Relaxed structures from a DFT study of Au on Ga's site at the Ga core of the Frank partial of vacancy type in GaAs (F-43m)

They can include metastable forms and reference structures, such as a clean host or a free molecule. Learned potentials proposed many of the starting structures, and made any amorphous part.

The defect in the dipole's cell (As308AuGa307, charge -1, net moment 1 μB), relaxed in r2SCAN:
616
Lattice="21.3215 -21.2769 -1.8854 20.0624 21.2769 1.9412 0 0 16.0337" pbc="T T T"
As 23.971 -11.871 0.048
Ga 26.291 -11.032 0.024
As 26.295 -8.575 0.028
Ga 21.699 -7.75 0.048
Ga 28.547 -7.596 -0.004
As 33.072 -7.456 0.023
Ga 7.863 -6.64 0.044
As 21.702 -5.306 0.045
As 28.516 -5.188 -0.002
Ga 24.003 -4.536 0.023
As 7.913 -4.17 0.031
Ga 30.56 -3.845 0.044
As 35.29 -3.733 0.047
Ga 10.276 -3.615 -0.032
Ga 3.354 -2.956 0.03
As 24.093 -2.103 0.007
As 3.5 -0.47 0.042
As 37.726 -0.354 0.049
As 19.109 -18.34 0.094
Ga 21.494 -17.577 0.094
As 21.585 -15.114 0.072
Ga 23.942 -14.333 0.058
Ga 16.957 -14.085 0.078
As 17.005 -11.624 0.07
Ga 19.349 -10.941 0.064
Ga 12.428 -10.401 0.078
As 19.377 -8.493 0.06
As 12.443 -7.946 0.089
Ga 14.811 -7.387 0.058
Ga 35.275 -6.259 0.05
As 14.844 -4.955 0.06
Ga 17.19 -4.325 0.065
Ga 37.644 -2.851 0.052
As 17.244 -1.907 0.09
Ga 19.561 -1.174 0.071
Ga 12.699 -0.592 0.094
As 30.562 0.526 0.103
Ga 14.958 2.121 0.214
Ga 29.705 -1.676 0.634
As 12.602 1.74 0.867
Ga 9.473 7.576 1.785
As 7.361 6.188 1.937
As 14.094 7.659 1.921
As 9.531 10.034 1.876
As 16.309 11.027 1.948
Ga 11.687 11.336 1.903
Ga 27.46 -14.283 2.033
As 27.474 -11.782 2.038
Ga 29.683 -10.607 2.014
As 29.752 -8.146 2.032
Ga 25.132 -7.79 2.036
Ga 31.903 -6.807 2.042
As 25.103 -5.352 2.034
Ga 27.36 -4.475 2.007
As 31.922 -4.314 2.03
As 4.505 -3.835 2.032
Ga 6.893 -3.165 2.034
Ga 34.06 -2.938 2.044
As 27.476 -2.053 1.973
Ga 23.023 -1.259 2.047
As 7.173 -0.651 2.022
As 34.083 -0.291 2.042
Ga 4.815 0.32 2.02
As 23.003 1.171 2.046
Ga 25.32 1.93 2.04
As 4.97 2.821 2.01
Ga 7.376 3.612 2.016
As 32.191 3.56 2.02
Ga 34.572 4.064 2.026
As 25.314 4.343 2.023
As 18.542 4.523 2.041
Ga 27.662 4.912 2.027
Ga 20.832 5.299 2.025
As 34.667 6.544 2.015
As 27.728 7.351 2.008
As 20.849 7.739 1.991
Ga 30.103 7.865 2.012
Ga 23.165 8.474 1.997
Ga 16.34 8.585 1.961
As 30.122 10.323 2.001
As 23.189 10.919 1.982
Ga 25.529 11.599 1.989
Ga 18.614 11.866 1.963
As 25.562 14.049 1.978
As 18.638 14.322 1.954
Ga 20.978 15.103 1.966
As 21.047 17.564 1.959
As 22.682 -18.405 2.103
Ga 17.939 -17.489 2.098
As 25.12 -15.144 2.066
As 18.064 -15.009 2.082
Ga 20.423 -14.278 2.079
As 20.474 -11.816 2.068
As 13.547 -11.329 2.073
Ga 22.809 -11.051 2.055
Ga 15.899 -10.71 2.075
As 22.825 -8.599 2.051
As 15.921 -8.26 2.074
As 8.956 -7.566 2.056
Ga 18.269 -7.617 2.066
Ga 11.306 -6.962 2.064
As 18.295 -5.181 2.069
As 11.321 -4.478 2.069
Ga 20.611 -4.45 2.057
Ga 13.73 -4.112 2.065
As 20.704 -2.015 2.059
As 13.702 -1.717 2.073
Ga 16.08 -1.074 2.078
Ga 38.96 0.455 2.053
Ga 31.938 1.105 2.066
As 16.259 1.318 2.089
Ga 18.529 2.093 2.061
Ga 13.997 5.265 2.124
As 11.572 4.75 2.534
Au 29.601 -1.542 3.362
As 12.746 1.502 3.382
As 10.85 6.888 3.66
Ga 12.897 8.285 3.903
As 12.889 10.718 3.921
As 15.149 14.251 3.942
As 17.505 17.6 3.949
As 19.977 20.877 3.949
Ga 26.276 -11.029 4.043
As 26.285 -8.571 4.044
As 12.445 -7.934 4.045
Ga 28.511 -7.534 4.029
As 33.079 -7.471 4.049
As 28.498 -5.129 4.042
Ga 30.548 -3.759 3.979
Ga 3.354 -2.959 4.028
Ga 19.561 -1.168 4.048
As 3.505 -0.474 4
Ga 1.167 0.398 3.997
Ga 35.373 0.517 4.036
Ga 21.874 2.01 4.05
Ga 15.044 2.114 4.024
As 8.555 2.617 4.044
As 35.623 3.055 4.037
Ga 3.75 3.655 3.996
As 28.755 4.09 4.045
As 21.922 4.447 4.035
Ga 24.233 5.179 4.041
Ga 17.436 5.347 4.043
As 31.212 6.949 4.026
Ga 33.577 7.488 4.024
As 24.276 7.613 4.001
As 17.441 7.78 3.984
Ga 26.616 8.267 3.991
Ga 19.739 8.584 3.996
As 26.642 10.704 3.988
As 19.751 11.033 3.974
Ga 29.015 11.25 4.002
Ga 15.131 11.774 3.95
Ga 22.077 11.794 3.983
As 22.121 14.252 3.972
Ga 24.474 14.967 3.983
Ga 17.467 15.131 3.956
Ga 19.873 18.399 3.958
As 19.11 -18.342 4.106
Ga 21.495 -17.581 4.109
As 21.582 -15.118 4.086
Ga 23.938 -14.338 4.075
Ga 16.947 -14.101 4.084
As 23.962 -11.874 4.062
As 17.001 -11.636 4.076
Ga 19.347 -10.946 4.072
Ga 12.434 -10.39 4.062
As 19.378 -8.496 4.069
Ga 21.702 -7.751 4.06
Ga 14.81 -7.367 4.084
Ga 7.856 -6.636 4.06
Ga 35.275 -6.258 4.056
As 21.711 -5.306 4.061
As 14.835 -4.93 4.092
Ga 24.014 -4.533 4.055
Ga 17.186 -4.322 4.074
As 7.898 -4.162 4.063
As 35.284 -3.73 4.052
Ga 37.64 -2.848 4.064
As 24.133 -2.101 4.065
As 17.244 -1.903 4.061
Ga 26.431 -1.237 4.096
Ga 12.704 -0.783 4.131
As 37.723 -0.351 4.056
Ga 8.246 0.115 4.146
As 30.683 0.53 4.062
As 26.441 1.144 4.05
As 19.569 1.263 4.089
As 15.173 4.507 4.084
Ga 31.136 4.491 4.052
Ga 10.265 -3.64 4.175
Ga 11.029 3.096 4.247
As 10.349 -1.22 4.813
Ga 28.686 1.777 4.796
Ga 9.559 7.335 5.784
As 9.598 9.883 5.828
Ga 29.715 -10.652 5.95
As 7.349 6.151 5.899
As 13.995 7.528 5.936
Ga 11.688 11.313 5.929
Ga 27.495 -14.304 6.046
As 27.489 -11.798 6.034
As 29.769 -8.174 5.996
Ga 31.872 -6.737 6.017
As 31.854 -4.212 6.01
As 4.469 -3.85 6.042
Ga 4.667 0.341 6.03
As 22.961 1.162 6.047
Ga 25.253 1.896 6.042
As 4.953 2.824 5.999
As 32.169 3.426 6.048
Ga 7.377 3.604 6.016
Ga 34.535 4.031 6.043
As 25.349 4.33 6.029
Ga 27.682 5.039 6.022
Ga 20.815 5.288 6.039
As 34.654 6.518 6.03
As 27.714 7.442 6.013
As 20.861 7.732 5.996
Ga 30.106 7.886 6.023
Ga 16.252 8.517 5.978
Ga 23.174 8.474 6.002
As 30.129 10.339 6.011
As 23.19 10.918 5.989
As 16.284 10.98 5.959
Ga 25.534 11.58 5.998
Ga 18.593 11.843 5.973
As 25.561 14.036 5.99
As 18.628 14.306 5.963
Ga 20.97 15.095 5.972
As 21.045 17.559 5.962
As 22.694 -18.404 6.116
Ga 17.936 -17.49 6.107
As 25.138 -15.145 6.075
As 18.059 -15.009 6.092
Ga 20.418 -14.276 6.087
As 20.474 -11.813 6.078
As 13.533 -11.316 6.08
Ga 22.809 -11.042 6.066
Ga 15.893 -10.729 6.08
As 22.834 -8.587 6.064
As 15.919 -8.284 6.076
Ga 25.143 -7.763 6.05
As 8.97 -7.573 6.062
Ga 18.263 -7.626 6.074
Ga 11.354 -7.09 6.077
As 25.14 -5.319 6.06
As 18.284 -5.192 6.075
As 11.406 -4.662 6.082
Ga 20.599 -4.459 6.064
Ga 27.392 -4.375 6.071
Ga 13.741 -4.008 6.098
Ga 6.834 -3.165 6.064
Ga 34.061 -2.945 6.053
As 20.649 -2.025 6.063
As 27.678 -1.968 6.127
As 13.85 -1.563 6.137
Ga 22.965 -1.268 6.051
Ga 16.199 -1.031 6.08
As 6.924 -0.634 6.083
As 34.166 -0.335 6.063
Ga 38.968 0.453 6.063
Ga 31.988 0.88 6.079
As 16.058 1.372 6.13
Ga 18.394 2.108 6.076
As 18.512 4.535 6.067
Ga 13.9 5.08 6.07
As 12.11 3.436 6.38
As 10.38 -1.184 7.339
Ga 28.62 1.797 7.275
As 10.707 6.864 7.839
Ga 29.52 -1.699 7.93
Ga 12.834 8.202 7.936
As 12.879 10.662 7.936
As 15.143 14.245 7.95
Ga 26.289 -11.035 8.044
As 26.292 -8.58 8.048
Ga 28.542 -7.61 8.025
As 33.058 -7.432 8.029
As 28.525 -5.21 8.043
As 7.913 -4.168 8.048
Ga 10.276 -3.614 7.984
Ga 3.354 -2.956 8.047
Ga 26.318 -1.278 8.041
Ga 8.334 0.211 7.962
Ga 1.165 0.399 8.037
As 30.55 0.483 8.043
As 26.4 1.117 8.041
As 19.572 1.259 8.048
As 8.587 2.825 8.043
As 35.623 3.044 8.047
Ga 3.77 3.655 8.005
As 28.736 4.101 8.014
As 21.927 4.446 8.037
Ga 31.124 4.475 8.03
Ga 24.234 5.182 8.014
As 31.207 6.936 8.025
Ga 33.567 7.493 8.028
As 24.273 7.615 8.012
As 17.449 7.78 7.979
Ga 26.614 8.262 8.033
Ga 19.745 8.581 7.99
As 26.639 10.698 8.012
As 19.75 11.03 7.979
Ga 29.008 11.247 8.014
Ga 15.113 11.76 7.955
Ga 22.075 11.79 7.989
As 22.111 14.245 7.98
Ga 24.46 14.957 7.987
Ga 17.464 15.128 7.963
As 17.508 17.6 7.956
Ga 19.88 18.402 7.965
As 20.002 20.88 7.958
As 19.109 -18.343 8.112
Ga 21.493 -17.578 8.113
As 21.583 -15.116 8.09
Ga 23.94 -14.334 8.076
Ga 16.94 -14.104 8.096
As 23.969 -11.873 8.066
As 16.996 -11.639 8.088
Ga 19.341 -10.95 8.082
Ga 12.425 -10.405 8.096
As 19.372 -8.501 8.079
As 12.44 -7.949 8.106
Ga 21.694 -7.755 8.069
Ga 14.808 -7.389 8.075
Ga 7.863 -6.638 8.06
Ga 35.27 -6.256 8.064
As 21.697 -5.313 8.07
As 14.84 -4.958 8.076
Ga 23.996 -4.54 8.062
Ga 17.185 -4.327 8.08
Ga 30.558 -3.855 8.052
As 35.282 -3.733 8.062
Ga 37.639 -2.852 8.071
As 24.044 -2.11 8.075
As 17.23 -1.908 8.099
Ga 19.543 -1.173 8.076
Ga 12.7 -0.59 8.108
As 3.5 -0.47 8.059
As 37.728 -0.356 8.073
Ga 35.379 0.509 8.074
Ga 21.876 2.01 8.05
As 15.113 4.524 8.115
Ga 17.391 5.349 8.076
Ga 14.956 2.12 8.23
Ga 10.734 4.359 8.158
As 12.6 1.74 8.885
Ga 9.475 7.576 9.797
As 14.095 7.657 9.941
As 9.534 10.035 9.883
Ga 11.681 11.353 9.917
Ga 27.461 -14.286 10.049
Ga 29.691 -10.622 10.027
As 29.768 -8.165 10.044
Ga 27.419 -4.369 10.04
As 31.896 -4.271 10.048
As 4.506 -3.836 10.049
As 27.719 -1.944 10.043
As 7.175 -0.65 10.039
Ga 4.816 0.32 10.037
Ga 25.312 1.94 10.049
As 4.971 2.821 10.026
As 32.153 3.459 10.047
Ga 7.378 3.612 10.032
Ga 34.535 4.023 10.047
As 25.302 4.35 10.04
Ga 27.65 4.911 10.037
Ga 20.831 5.299 10.039
As 7.362 6.188 9.952
As 34.647 6.512 10.033
As 27.725 7.349 10.024
As 20.848 7.74 10.007
Ga 30.101 7.858 10.031
Ga 23.163 8.476 10.011
Ga 16.341 8.585 9.977
As 30.12 10.318 10.019
As 23.188 10.921 9.998
As 16.309 11.027 9.965
Ga 25.528 11.599 10.005
Ga 18.615 11.865 9.98
As 25.562 14.049 9.994
As 18.638 14.321 9.971
Ga 20.977 15.103 9.983
As 21.046 17.564 9.976
As 22.683 -18.406 10.12
Ga 17.935 -17.492 10.114
As 25.12 -15.146 10.083
As 18.061 -15.013 10.099
Ga 20.421 -14.277 10.095
As 20.477 -11.814 10.084
As 27.476 -11.787 10.054
As 13.541 -11.34 10.089
Ga 22.814 -11.042 10.072
Ga 15.892 -10.719 10.091
As 22.84 -8.585 10.069
As 15.914 -8.268 10.091
Ga 25.151 -7.758 10.053
As 8.955 -7.565 10.071
Ga 18.261 -7.624 10.083
Ga 11.304 -6.962 10.08
Ga 31.897 -6.775 10.051
As 25.154 -5.31 10.055
As 18.282 -5.188 10.086
As 11.319 -4.478 10.085
Ga 20.595 -4.455 10.074
Ga 13.727 -4.112 10.081
Ga 6.894 -3.164 10.05
Ga 34.06 -2.937 10.063
As 20.644 -2.018 10.076
As 13.697 -1.716 10.089
Ga 22.939 -1.249 10.063
Ga 16.073 -1.073 10.092
As 34.074 -0.311 10.063
Ga 38.959 0.453 10.075
Ga 31.865 0.968 10.064
As 22.991 1.178 10.06
As 16.257 1.318 10.104
Ga 18.527 2.093 10.074
As 18.54 4.523 10.057
Ga 13.997 5.264 10.143
As 11.572 4.751 10.551
As 12.746 1.502 11.401
As 10.85 6.89 11.675
Ga 12.895 8.292 11.918
As 12.885 10.726 11.933
Ga 28.519 -7.582 12.036
As 28.511 -5.191 12.042
Ga 30.554 -3.854 12.038
Ga 3.355 -2.96 12.045
As 24.052 -2.111 12.047
As 3.507 -0.475 12.017
Ga 1.169 0.397 12.014
Ga 15.045 2.112 12.043
Ga 3.751 3.654 12.012
As 31.206 6.923 12.039
Ga 33.568 7.474 12.039
As 24.273 7.619 12.017
As 17.442 7.779 12.002
Ga 26.613 8.268 12.005
Ga 19.739 8.583 12.013
As 26.641 10.704 12.004
As 19.751 11.032 11.991
Ga 29.013 11.251 12.017
Ga 15.13 11.776 11.966
Ga 22.077 11.794 12
As 15.146 14.252 11.957
As 22.121 14.251 11.989
Ga 24.474 14.967 12
Ga 17.465 15.129 11.972
As 17.504 17.598 11.965
Ga 19.872 18.399 11.975
As 19.977 20.876 11.969
As 19.111 -18.343 12.12
Ga 21.496 -17.582 12.124
As 21.582 -15.118 12.101
Ga 23.938 -14.339 12.09
Ga 16.939 -14.109 12.101
As 23.962 -11.875 12.078
As 16.997 -11.643 12.092
Ga 19.343 -10.951 12.089
Ga 26.277 -11.036 12.058
Ga 12.432 -10.391 12.077
As 26.284 -8.579 12.058
As 19.374 -8.502 12.085
As 12.443 -7.936 12.061
Ga 21.697 -7.757 12.073
As 33.071 -7.456 12.061
Ga 14.807 -7.369 12.1
Ga 7.856 -6.636 12.076
Ga 35.275 -6.261 12.073
As 21.701 -5.314 12.073
As 14.83 -4.932 12.109
Ga 24.001 -4.541 12.055
Ga 17.18 -4.324 12.091
As 7.898 -4.162 12.08
As 35.283 -3.736 12.069
Ga 37.639 -2.851 12.081
As 17.224 -1.905 12.081
Ga 29.505 -1.701 12.075
Ga 26.332 -1.289 12.051
Ga 19.532 -1.165 12.071
As 37.714 -0.354 12.075
As 30.542 0.478 12.083
Ga 35.359 0.51 12.061
As 26.395 1.109 12.058
As 19.561 1.265 12.106
Ga 21.865 2.016 12.064
As 8.556 2.616 12.061
As 35.617 3.044 12.055
As 28.732 4.093 12.064
As 15.174 4.505 12.102
As 21.916 4.451 12.052
Ga 31.12 4.458 12.065
Ga 24.225 5.187 12.057
Ga 17.437 5.346 12.061
Ga 10.266 -3.64 12.192
Ga 12.705 -0.783 12.151
Ga 8.248 0.115 12.164
Ga 11.03 3.096 12.266
As 10.35 -1.221 12.832
Ga 28.609 1.797 12.825
Ga 9.561 7.333 13.801
As 9.602 9.879 13.846
As 7.35 6.149 13.916
As 13.994 7.529 13.949
Ga 11.685 11.323 13.942
As 27.491 -11.801 14.049
Ga 29.72 -10.662 13.971
As 29.778 -8.187 14.014
Ga 27.4 -4.372 14.031
As 27.709 -1.962 13.977
Ga 4.668 0.341 14.047
Ga 25.233 1.903 14.044
As 4.954 2.823 14.016
Ga 7.377 3.603 14.033
As 25.343 4.335 14.042
Ga 27.675 5.046 14.044
As 34.645 6.505 14.046
As 27.711 7.447 14.03
As 20.861 7.732 14.015
Ga 30.104 7.886 14.03
Ga 16.252 8.517 13.994
Ga 23.174 8.475 14.021
As 30.128 10.339 14.023
As 23.19 10.919 14.007
As 16.283 10.98 13.975
Ga 25.534 11.581 14.014
Ga 18.593 11.842 13.99
As 25.561 14.036 14.007
As 18.628 14.305 13.979
Ga 20.97 15.094 13.988
As 21.046 17.557 13.979
As 22.694 -18.404 14.132
Ga 17.939 -17.488 14.12
As 25.138 -15.146 14.091
As 18.062 -15.007 14.108
Ga 20.42 -14.274 14.103
Ga 27.495 -14.306 14.062
As 20.476 -11.811 14.093
As 13.535 -11.311 14.094
Ga 22.811 -11.04 14.082
Ga 15.895 -10.726 14.095
As 22.837 -8.585 14.078
As 15.919 -8.282 14.092
Ga 25.147 -7.761 14.063
As 8.97 -7.573 14.078
Ga 18.263 -7.626 14.089
Ga 11.354 -7.091 14.094
Ga 31.885 -6.756 14.057
As 25.145 -5.315 14.057
As 18.282 -5.192 14.09
As 11.406 -4.662 14.1
Ga 20.595 -4.46 14.076
As 31.871 -4.24 14.062
Ga 13.741 -4.009 14.117
As 4.469 -3.85 14.058
Ga 6.835 -3.165 14.081
Ga 34.067 -2.95 14.074
As 20.634 -2.025 14.077
Ga 22.943 -1.266 14.056
Ga 16.199 -1.031 14.108
As 6.924 -0.635 14.1
As 34.137 -0.34 14.079
Ga 38.967 0.452 14.077
Ga 31.926 0.836 14.097
As 22.947 1.164 14.064
Ga 18.394 2.108 14.097
As 32.15 3.393 14.061
Ga 34.52 4.013 14.059
As 18.512 4.535 14.086
Ga 13.899 5.08 14.086
Ga 20.815 5.289 14.06
As 13.85 -1.564 14.159
As 16.059 1.371 14.15
As 12.11 3.436 14.4
Ga 28.625 1.804 15.303
As 10.379 -1.185 15.359
Ga 26.371 -1.234 15.939
As 10.705 6.867 15.858
Ga 12.833 8.203 15.948
As 12.878 10.663 15.946
Ga 8.333 0.211 15.979
As 26.402 1.146 16.043
Ga 3.77 3.655 16.021
As 28.742 4.111 16.032
Ga 31.128 4.497 16.031
Ga 24.237 5.179 16.035
As 31.208 6.953 16.033
Ga 33.57 7.499 16.041
As 24.274 7.613 16.031
As 17.449 7.78 15.996
Ga 19.745 8.582 16.008
As 26.639 10.7 16.03
As 19.75 11.03 15.996
Ga 29.009 11.247 16.028
Ga 15.113 11.759 15.972
Ga 22.075 11.789 16.007
As 15.144 14.244 15.967
As 22.111 14.245 15.997
Ga 24.46 14.956 16.004
Ga 17.464 15.127 15.979
As 17.51 17.598 15.971
Ga 19.881 18.402 15.981
As 20.002 20.88 15.973
Ga 1.165 0.399 16.052
Ga 35.375 0.511 16.09
As 19.575 1.258 16.07
Ga 21.878 2.009 16.074
As 8.587 2.824 16.061
As 35.625 3.047 16.06
As 21.929 4.445 16.058
As 15.113 4.525 16.131
Ga 17.391 5.35 16.095
Ga 26.614 8.264 16.052
Ga 10.731 4.362 16.175
